## monoclinic Ga₂Mg₅ in C2/c, monoclinic
PBEsol results
lattice parameter a: 9.148 Å
b lattice parameter: 13.60 Å
cell length c: 5.962 Å